First-principles data

[r²SCAN] orthorhombic scandium(III) chromate in Pbcn: volume = 16 Å3/atom
[r²SCAN] cubic LuLa3O in Pm-3m: mass per unit volume = 7.30 g/cc, energy above the lowest-energy combination of other phases = 45 meV per atom, E_coh per atom = 5.02 eV per atom, DOS at the Fermi level = 0.73 per eV per atom